Formula, Symmetry, Method, Volume [Å³ per atom]
orthorhombic CoNiGeSi, Pmn2₁, DFT (PBE), 13